At the HSE06 level, C on Si's site near the interface of nitrided SiO2 on the polar faces of 4H-SiC (0.9 Å into the amorphous SiO2 from interface 2, the C face, (000-1), of 4H-SiC against nitrided SiO2, at a site bonded to 1 C + 3 O) (remark: one site in one model; its depth differs with its charge) shows a total spin moment in charge state -1 of 1 μB, a minimum bond length at the C atom (C–O bond), charge state -1 of 1.357 Å, an IAO partial charge on C (charge state -1) of 0.52 e and a max. Hirshfeld spin per atom (C, q = -1) of 0.57 μB.